Computed values

* gaseous W(CO)4(py)⁻, doublet, anion of: tetracarbonyl(pyridine)tungsten: ωB97X-D3(BJ) zero-point energy 3.304 eV
* gaseous ScCl3(py)⁺, doublet, cation of: trichloro(pyridine)scandium: ωB97X-D3(BJ) zero-point energy 2.597 eV
* gaseous Cu(acac)(NMe3), name: (acetylacetonato)(trimethylamine)copper: ωB97X-D3(BJ) zero-point energy 6.443 eV
* gaseous MoF5(hmds), name: (bis(trimethylsilyl)amido)pentafluoromolybdenum: ωB97X-D3(BJ) zero-point energy 6.654 eV
* gaseous SiCl3(hmds)⁻, doublet, anion of: (bis(trimethylsilyl)amino)trichlorosilane: ωB97X-D3(BJ) zero-point energy 6.408 eV
* gaseous P(NH2)(NHtBu)2, name: aminobis(tert-butylamino)phosphine: ωB97X-D3(BJ) zero-point energy 8.361 eV
* gaseous LaCl2(NHtBu)⁻, doublet, anion of: (tert-butylamido)dichlorolanthanum: ωB97X-D3(BJ) zero-point energy 3.772 eV
* gaseous TiCl3(dmp), name: trichloro(3-dimethylaminopropyl)titanium: ωB97X-D3(BJ) zero-point energy 4.758 eV
* gaseous PCl2(hmds)⁻, doublet, anion of: (bis(trimethylsilyl)amino)dichlorophosphine: ωB97X-D3(BJ) zero-point energy 6.340 eV